{"formula": "amorphous Mg41Al35Ta17Si7 oxide", "xc": "HSE06", "remark": "a learned potential made the glass", "calculated gap with tail states [eV]": 5.32}
{"formula": "a-La26Al14O60", "xc": "HSE06", "remark": "a learned potential made the glass", "calculated gap with tail states [eV]": 5.03}